Calculated properties

compound & space group & method & directionally averaged hole effective mass (harmonic mean) [mₑ] & largest atomic spin magnetic moment [Bohr magnetons] \\
\hline
C4H12Br4FeAs & F-43m & HSE06+D3 & 1.565 & 3.949 \\